Ir(CH₂CHCH₂)₃(ads) → Ir(CH₂CHCH₂)₂(CH₂CHCH)(ads) + H(ads) on Ir(111) at an O precoverage of 5.0 nm⁻², cell cross-section 1.61 nm^2 by r2SCAN+rVV10//rev-vdW-DF2 (remark: the same calculation in rev-vdW-DF2 missed its lab check on clean surfaces' barriers; the barrier may be far too high, as the top wasn't joined to the reactant; the barrier may be too low, as DFT didn't follow the whole path; any barrier to entering the layer is left out; no saddle, as the path falls straight to the products) -> barrier along the proposed path, relative to the gas-phase reactant -1.61 eV
reaction Sc(Me-amd)Cp2* → Sc(Me-amd)(Cp)* + (Cp)* on Al/Sc-terminated Al3Sc(111), Me-amd: N,N'-dimethylacetamidinate by RPBE//rev-vdW-DF2 (remark: no saddle, as the path falls straight to the products) -> barrier along the proposed path, relative to the gas-phase reactant 1.28 eV
SiH₂I₂(ads) → SiHI₂(ads) + H(ads) on Si-terminated NbSi₂(101̄2) by optB88-vdW//rev-vdW-DF2 (remark: the same calculation in rev-vdW-DF2 missed its lab check; the barrier may be far too high, as the top wasn't joined to the reactant; it probably has a faster way to split; no saddle, as the path falls straight to the products; further bonds break past the saddle) -> barrier along the proposed path, relative to the gas-phase reactant -0.98 eV
N₂O(ads) → NO(ads) + N(ads) on Mo(110) at an O precoverage of 10.7 nm⁻², cell cross-section 1.12 nm^2 by r2SCAN+rVV10//rev-vdW-DF2 (remark: the same calculation in rev-vdW-DF2 missed its lab check on clean surfaces' barriers; the layer has a lower arrangement that the search missed; the barrier may be far too high, as the path may not begin at the reactant's lowest pose; the layer rearranges into a higher form than its reference, and a lower one may exist; the barrier may be far too high, as the top wasn't joined to the reactant; no saddle, as the path falls straight to the products) -> barrier along the proposed path, relative to the gas-phase reactant -1.11 eV
elementary step *SiFI₃ → *SiFI₂ + *I on the Si/Ti-terminated (131) facet of TiSi₂ (C54 structure, a < b < c) by rev-vdW-DF2 (remark: this method missed its lab check; it probably has a faster way to split; no saddle, as the path falls straight to the products; the top lies below the separated reactants or products) -> barrier along the proposed path, relative to the gas-phase reactant -2.73 eV